Simulation summary

We ran r2SCAN+rVV10 on the orthorhombic CuBe<sub>2</sub>BS<sub>4</sub> (101) surface [Pnma] and found that its surface energy σ is 0.61 J/m^2.
We ran r2SCAN meta-GGA on the triclinic Sc<sub>3</sub>AlTa<sub>4</sub>O<sub>16</sub> (010) surface [P-1] and found that its surface energy σ is 1.15 J/m^2.
When the (120) surface of Li3PS4 [Pmn21] is calculated with r2SCAN+rVV10, the surface energy σ is 0.37 J/m^2.
We ran r2SCAN meta-GGA on the monoclinic Ac<sub>2</sub>Ge<sub>2</sub>O<sub>7</sub> (010) surface [P2<sub>1</sub>/c] and found that its surface energy σ is 0.87 J/m^2.